{"formula": "clean Mo(110) surface versus an a-SiO2 surface with 4.1 OH groups per nm²", "case": "initial uptake of bis(ethylbenzene)molybdenum after the inhibitor aniline (100 Pa; a layer with a one-molecule gap in each cell wherever it stays), precursor at 10 Pa", "xc": "transition-state theory on optB88-vdW//r2SCAN+rVV10 (no better than guessing on published processes)", "remark": "r2SCAN+rVV10 missed its lab check on sticking probabilities; first steps on ideal surfaces, not a film's selectivity; one patch of a glass that a learned potential made; the limits are for a further step that takes 1 s or no time; the slab has a lower form; this approach missed its lab check on selectivity; uptake on Mo(110) may be too high; uptake on SiO2 is rough", "lower bound on the orders of magnitude by which uptake is faster on Mo(110) than on SiO2 at 150 °C": 0.0, "lower bound on the orders of magnitude by which uptake is faster on Mo(110) than on SiO2 at 250 °C": 2.0, "lower bound on the orders of magnitude by which uptake is faster on Mo(110) than on SiO2 at 350 °C": 2.6, "upper bound on log10 of the uptake-rate ratio, Mo(110) to SiO2, at 150 °C": 3.2, "upper bound on log10 of the uptake-rate ratio, Mo(110) to SiO2, at 250 °C": 6.3, "upper bound on log10 of the uptake-rate ratio, Mo(110) to SiO2, at 350 °C": 8.4}